First-principles data

The (2 1 1) surface of Ce4Bi2O (space group I4/mmm, #139) was studied in RPBE, where its DFT (RPBE) adsorption energy for N* equals -2.52 eV.
Within r²SCAN+rVV10, Cs2NiSiTe4 (space group C2/c, #15) is found to have an average volume per atom of 38.2 Å3/atom.
CdGe52Te (space group F-43m, #216) was studied in r²SCANh, where its density ρ equals 5.33 g/cm³.
CeYN2 (space group R-3m, #166) was studied in DFT (r2SCAN) (remark: the magnetic order is undecided), where its largest site-resolved magnetic moment equals 0.55 μB, its magnetisation μ0M equals 0.00 T, its unsigned degree of spin polarisation at EF equals 0.00 % and its energy change from FM to the most stable non-FM ordering equals -3 meV per magnetic atom.